Formula, Case, Theory, Remark, Energy relative to the polar phase [meV per 5-atom cell]
an α-In2Se3-type monolayer of AlGaTe3 (Te-Al-Te-Ga-Te from the bottom), "the polar form is the one with its fourfold metal below, in a form with sixfold metals and the middle anion off-centre, on its own relaxed lattice", LDA, "not checked against measurements; rough, as the gap is nearly or fully closed; the gap closes away from the polar form, so it's sensitive to the k-mesh; the polar form is unstable", -158.36
single-layer α-In2Se3-structured Ga2SeTe2 with atomic planes Te/Ga/Se/Ga/Te from the bottom up, "in a form with one fourfold metal, as in the polar form, but sheared, on its own relaxed lattice", r2SCAN+rVV10, "not checked against measurements; the gap closes away from the polar form, so it's sensitive to the k-mesh; the polar form has no barrier to reversal", -5.21